Calculated properties

Formula; System; Theory; Remark; Arrhenius activation energy of the surface reaction starting from the adsorbed state at 250 °C [eV]; log10 of the surface reaction rate constant relative to the adsorbed state, k in s⁻¹, T = 250 °C
bare TiN(100) slab; "reaction [C4H9S]* + Mo(MeCp)(CO)2(NO) → [C4H9S]Mo(MeCp)(CO)(NO)* + CO (Mo(MeCp)(CO)2(NO) = dicarbonyl(methylcyclopentadienyl)(nitrosyl)molybdenum) at a full inhibitor layer of butanethiol (bound by BuSH → C4H9S* + ½ H2; 5.6 per nm²), 1.78 nm² cell, gas at 10 Pa"; transition-state theory on rev-vdW-DF2//r2SCAN+rVV10; "not checked against measurements; from a constrained structure, not a true saddle; the reference layer relaxed to a lower form; with estimated vibrations"; 4.58; -33.7